AuAgMgCa (Cm, #8) | r2SCAN+D3(BJ) | volume 21.4 Å³ per atom